Calculated properties

- Cu3Au-type MnPt3, substitutional nickel on the platinum site, on 1 of 24 sublattice sites: PBEsol+DMFT largest lasting moment of a d shell in the paramagnet 3.870 μB, largest instantaneous moment of a d shell 3.988 μB
- Fe8Mn3Si5 in #221: HSE theoretical band gap 0.0 eV
- La3Ni2N3P2 in I4/mmm, neutral N vacancy (next to 6 La), 50-atom cell, from the pure elements: GGA-PBEsol formation energy 2.4 eV
- BaSrZn2O4 in Amm2: rigid-ion Morse (force field) elastic Debye temperature 348.0 K
- NbSnTi2 (110) surface in #40, film thickness 4.3 Å: r²SCAN surface energy 1.8 J/m²
- MoPd4 in #166: r²SCAN density of states within about 0.4 eV of the Fermi level 1.105 states/eV per atom
- HfZr3Au2 in P4mm, (110) surface, 4.6 Å film: MGGAC work function 4.1 eV
- O6Ti2Zr in #5, neutral zirconium interstitial, 36-atom simulation cell: HSE theoretical widest gap near the Fermi level 3.852 eV, theoretical gap between filled and empty levels 0.794 eV
- Ba2OP2Sr2 in #139: SG4 electron effective mass 0.21 electron masses
- P5Sb (001) surface in #11, film thickness 10.8 Å: HSE theoretical band gap 0.7 eV
- Cu2GeSe2Te in Imm2, (100) surface, 8.1 Å film: GGA-PBEsol work function 5.0 eV
- CGe7 in #215: r²SCAN density of states within about 0.4 eV of the Fermi level 0.076 states/eV per atom
- CoIn2Sc3 (110) surface in #123, film thickness 6.7 Å: r2SCAN+rVV10 surface energy 1.5 J/m²
- KNaZn3O4 in Cm, neutral O vacancy (next to 3 Zn), 27-atom cell, from the pure elements: HSE (remark: doubtful: it includes the strain energy of another functional's geometry) formation energy 3.9 eV
- Rb2MgHF3 in Immm, (100) surface, 6.1 Å film: HSE distance between the film's outermost nuclei 4.106 Å, shortest distance between two atoms 1.898 Å
- CaMnNiP2 (100) surface in #119, film thickness 3.8 Å: HSE (remark: doubtful) work function 3.5 eV
- AlB2-type B2Mn: HSE (remark: not the ground state) density of states within about 0.4 eV of the Fermi level 0.307 states/eV per atom, spin polarisation near the Fermi level 54.54 %, largest spin moment on one atom 3.414 μB; vs lab value: ordered moment = 2.6 μB (for Mn, 77 K)
- HfPd2Sr (110) surface in #123, film thickness 7.2 Å: BLYP (remark: doubtful: it includes the strain energy of another functional's geometry) surface energy 0.5 J/m²
- HfTiNbSn, (110) film, about 12 Å thick, with Pb for the outermost Sn: r²SCAN density of states within about 0.2 eV of the Fermi level 0.909 states/eV per atom
- chalcopyrite As2CdGe, substitutional iron on the germanium site, on 1 of 8 sublattice sites: GGA-PBEsol (remark: doubtful: the moment doesn't fit the electron count, so bands are partly filled on this k-mesh) net spin moment of the cell 1.653 μB, largest spin moment on one atom 1.381 μB
- Bi2F12Zn, sheet: GGA-PBEsol lattice constant a 5.209 Å, lattice constant b 5.553 Å, height between the outermost atoms 7.625 Å
- SSe7Sn3V in #6, sheet, N = 2 layers: HISS largest spin moment on one atom 1.517 μB
- Sr4MoAlO8 in Cmmm: DFT-LDA (remark: doubtful: differences from other cells or methods may come from unequal k-meshes, smearings or other settings) largest spin moment on one atom 0.599 μB
- CoFe4Ga in #123: PET-OMat-S (machine-learned potential) formation energy -0.1 eV per atom